DFT results

InGaZnO4 with an amorphous structure, Zn atom (neighbours O at 1.90, 2.02, 2.04 and 2.32 Å; H at 1.78 Å; nearest metal Zn at 2.93 Å; 1.78 Å from the defect) at an O vacancy holding two H (charge +1; as two H on metals; the missing O was bonded to 2 In, 1 Ga and 1 Zn; nearest metals Ga at 2.1 Å, In at 2.2 Å, Zn at 2.3 Å, In at 2.5 Å and Zn at 3.2 Å); LAK on r2SCAN geometries (remark: a learned potential made the glass; the structure isn't a minimum in HSE06; this form is never the stable one in HSE06); net s spin on the atom (in its PAW sphere): -0.007 electrons; net p spin on the atom (in its PAW sphere): 0.007 electrons; net d spin on the atom (in its PAW sphere): 0.054 electrons
a-InGaZnO (In:Ga:Zn = 2:1:1), Zn atom (neighbours O at 1.92, 1.95, 2.06 and 2.07 Å; H at 1.90 Å; nearest metal Zn at 3.04 Å; 1.9 Å from the defect) at interstitial H (charge 0; as H on metal; nearest metals Zn at 1.8 Å, Zn at 1.9 Å, In at 2.0 Å, Zn at 2.4 Å and Ga at 3.2 Å); r2SCAN (remark: a learned potential made the glass; this form is never the stable one in HSE06); net s spin on the atom (in its PAW sphere): -0.004 electrons; net p spin on the atom (in its PAW sphere): -0.004 electrons; net d spin on the atom (in its PAW sphere): 0.037 electrons
amorphous In-Zn oxide (In:Zn = 1:3), O atom (neighbours Zn at 1.98 Å (which has 3 O), Zn at 1.99 Å (5 O), Zn at 2.00 Å (5 O), Zn at 2.01 Å (4 O); 2.72 Å from the defect) at an O vacancy holding two H (charge +1; as two H on metals; the missing O was bonded to 1 In and 3 Zn; nearest metals Zn at 1.9 Å, Zn at 2.1 Å, Zn at 2.2 Å, In at 2.4 Å and Zn at 3.0 Å); r2SCAN (remark: a learned potential made the glass; the structure isn't a minimum in HSE06; this form is never the stable one in HSE06); net s spin on the atom (in its PAW sphere): 0.001 electrons; net p spin on the atom (in its PAW sphere): 0.061 electrons
a-InGaZnO (In:Ga:Zn = 1:2:1), In atom (neighbours O at 2.11, 2.19, 2.19, 2.26, 2.29 and 2.35 Å; nearest metal Ga at 3.12 Å; 4.2 Å from the defect) at an O vacancy holding one H (charge 0; as H on metal; the missing O was bonded to 1 In and 2 Ga; nearest metals In at 1.7 Å, Ga at 1.8 Å, In at 2.7 Å, Ga at 2.8 Å and Ga at 3.3 Å); r2SCAN (remark: a learned potential made the glass; it may ionize in a larger cell; this form is never the stable one in HSE06); net s spin on the atom (in its PAW sphere): 0.005 electrons; net p spin on the atom (in its PAW sphere): 0.002 electrons; net d spin on the atom (in its PAW sphere): 0.000 electrons
indium gallium oxide (amorphous, 1 In per 2 Ga), H atom (neighbours In at 1.93 Å (which has 4 O), In at 2.03 Å (4 O); nearest O at 2.77 and 2.79 Å) at an O vacancy holding one H (charge 0; as H on metal; the missing O was bonded to 2 In and 1 Ga; nearest metals In at 1.8 Å, Ga at 1.9 Å, In at 2.4 Å, Ga at 3.2 Å and Ga at 3.3 Å); r2SCAN (remark: a learned potential made the glass; it may ionize in a larger cell; this form is never the stable one in HSE06); net s spin on the atom (in its PAW sphere): 0.044 electrons
a-InGaZnO (In:Ga:Zn = 1:3:6), H atom (neighbours Ga at 1.58 Å (which has 3 O), Zn at 2.02 Å (3 O), Zn at 2.12 Å (4 O); nearest O at 2.38 and 2.72 Å) at an O vacancy holding one H (charge 0; as H on metal; the missing O was bonded to 1 Ga and 3 Zn; nearest metals Ga at 1.8 Å, Zn at 2.0 Å, Zn at 2.0 Å, Zn at 2.6 Å and In at 3.3 Å); r2SCAN (remark: a learned potential made the glass; this form is never the stable one in HSE06); net s spin on the atom (in its PAW sphere): 0.001 electrons
amorphous Ga-Zn oxide (Ga:Zn = 1:1), Zn atom (neighbours O at 1.93, 1.98, 1.99, 2.30 and 2.37 Å; H at 1.68 Å; nearest metal Zn at 3.00 Å; 1.68 Å from the defect) at interstitial H (charge 0; as H on metal; nearest metals Zn at 1.7 Å, Zn at 2.4 Å, Ga at 2.6 Å, Zn at 2.9 Å and Ga at 3.0 Å); r2SCAN (remark: a learned potential made the glass; this form is never the stable one in HSE06); net s spin on the atom (in its PAW sphere): -0.011 electrons; net p spin on the atom (in its PAW sphere): 0.007 electrons; net d spin on the atom (in its PAW sphere): 0.105 electrons
gallium zinc oxide (amorphous, 5 Ga per 1 Zn), H atom (neighbours Ga at 1.75 Å (which has 4 O), Ga at 2.03 Å (3 O), Ga at 2.19 Å (3 O); nearest O at 2.33 and 2.64 Å) at an O vacancy holding one H (charge 0; as H on metal; the missing O was bonded to 3 Ga; nearest metals Ga at 1.3 Å, Ga at 1.7 Å, Ga at 2.8 Å, Ga at 3.3 Å and Ga at 3.5 Å); LAK on r2SCAN geometries (remark: a learned potential made the glass; this form is never the stable one in HSE06); net s spin on the atom (in its PAW sphere): 0.038 electrons
indium zinc oxide (amorphous, 1 In per 5 Zn), O atom (neighbours Zn at 1.88 Å (which has 3 O), Zn at 1.95 Å (4 O), Zn at 1.97 Å (4 O); 2.62 Å from the defect) at interstitial H (charge 0; as H on metal; nearest metals Zn at 1.7 Å, Zn at 1.7 Å, Zn at 2.4 Å, Zn at 2.5 Å and Zn at 2.9 Å); HSE06 on r2SCAN geometries (remark: a learned potential made the glass; the structure isn't a minimum in HSE06; this form is never the stable one in HSE06); net s spin on the atom (in its PAW sphere): 0.002 electrons; net p spin on the atom (in its PAW sphere): 0.078 electrons
amorphous In-Zn oxide (In:Zn = 1:2), In atom (neighbours O at 2.07, 2.08, 2.13 and 2.23 Å; nearest metal In at 2.86 Å; 4.76 Å from the defect) at an O vacancy (charge +1; the missing O was bonded to 2 In and 2 Zn; nearest metals Zn at 2.1 Å, Zn at 2.2 Å, In at 2.3 Å, In at 2.6 Å and Zn at 3.3 Å); r2SCAN (remark: a learned potential made the glass; it may ionize in a larger cell; this form is never the stable one in HSE06); net s spin on the atom (in its PAW sphere): 0.053 electrons; net p spin on the atom (in its PAW sphere): 0.044 electrons; net d spin on the atom (in its PAW sphere): 0.012 electrons
a-InGaZnO (In:Ga:Zn = 4:1:1), H atom (neighbours In at 2.20 Å (which has 6 O); nearest O at 2.30 and 2.39 Å) with the most spin in its sphere at interstitial H (charge 0; as H on metal; nearest metals In at 2.2 Å, In at 2.6 Å, Ga at 2.6 Å, In at 2.7 Å and In at 3.0 Å); HSE06 on r2SCAN geometries (remark: a learned potential made the glass; the structure isn't a minimum in HSE06; this form is never the stable one in HSE06); net s spin on the atom (in its PAW sphere): 0.302 electrons
amorphous In-Ga-Zn oxide (In:Ga:Zn = 1:3:2), Ga atom (neighbours O at 1.82, 1.84, 1.84 and 1.86 Å; nearest metal Zn at 2.99 Å; 4.49 Å from the defect) at an O vacancy (charge +1; the missing O was bonded to 2 Ga and 2 Zn; nearest metals Zn at 1.6 Å, Ga at 1.8 Å, Ga at 2.3 Å, Zn at 2.4 Å and Ga at 3.4 Å); HSE06 on r2SCAN geometries (remark: a learned potential made the glass; this form is never the stable one in HSE06); net s spin on the atom (in its PAW sphere): 0.002 electrons; net p spin on the atom (in its PAW sphere): 0.003 electrons; net d spin on the atom (in its PAW sphere): 0.001 electrons
indium gallium oxide (amorphous, 1 In per 5 Ga), H atom (neighbours Ga at 1.65 Å (which has 4 O), In at 2.04 Å (5 O); nearest O at 2.53 and 2.54 Å) at an O vacancy holding one H (charge 0; as H on metal; the missing O was bonded to 1 In and 3 Ga; nearest metals Ga at 1.9 Å, Ga at 2.1 Å, In at 2.3 Å, Ga at 2.3 Å and In at 3.5 Å); HSE06 on r2SCAN geometries (remark: a learned potential made the glass; it may ionize in a larger cell; this form is never the stable one in HSE06); net s spin on the atom (in its PAW sphere): 0.012 electrons
a-InGaZnO (In:Ga:Zn = 1:4:1), Ga atom (neighbours O at 1.85, 1.85, 1.88 and 1.88 Å; nearest metal Ga at 3.02 Å; 2.41 Å from the defect) at an O vacancy holding two H (charge +1; as two H on metals; the missing O was bonded to 3 Ga and 1 Zn; nearest metals Ga at 1.8 Å, Ga at 2.0 Å, Ga at 2.4 Å, Zn at 2.5 Å and Ga at 3.5 Å); LAK on r2SCAN geometries (remark: a learned potential made the glass; the structure isn't a minimum in HSE06; this form is never the stable one in HSE06); net s spin on the atom (in its PAW sphere): -0.001 electrons; net p spin on the atom (in its PAW sphere): -0.002 electrons; net d spin on the atom (in its PAW sphere): 0.000 electrons
a-InGaZnO (In:Ga:Zn = 2:1:3), O atom (neighbours Zn at 1.94 Å (which has 4 O), Zn at 1.98 Å (4 O), Zn at 1.98 Å (4 O), Zn at 2.07 Å (4 O); 2.52 Å from the defect) at interstitial H (charge 0; as H on metal; nearest metals Zn at 1.7 Å, Zn at 1.8 Å, Zn at 2.1 Å, Zn at 3.5 Å and Ga at 3.5 Å); r2SCAN (remark: a learned potential made the glass; the structure isn't a minimum in HSE06; this form is never the stable one in HSE06); net s spin on the atom (in its PAW sphere): 0.002 electrons; net p spin on the atom (in its PAW sphere): 0.119 electrons
a-InGaZnO (In:Ga:Zn = 3:1:1), In atom (neighbours O at 2.06, 2.09, 2.14, 2.21 and 2.35 Å; nearest metal Ga at 2.92 Å; 2.71 Å from the defect) at an O vacancy (charge +1; the missing O was bonded to 3 In and 1 Zn; nearest metals In at 2.1 Å, In at 2.3 Å, Zn at 2.6 Å, In at 2.7 Å and Zn at 2.9 Å); r2SCAN (remark: a learned potential made the glass; it may ionize in a larger cell; this form is never the stable one in HSE06); net s spin on the atom (in its PAW sphere): 0.008 electrons; net p spin on the atom (in its PAW sphere): 0.001 electrons; net d spin on the atom (in its PAW sphere): 0.001 electrons